| Crystal | Method | Computed band gap [eV] |
|---|---|---|
| pyrite-type GeN<sub>2</sub> | HSE06 | 4.02 |